Simulation summary

Calculations on Ga4Ta5U (space group #83) with DFT (r2SCAN) yield a volume of 17.4 Å3/atom.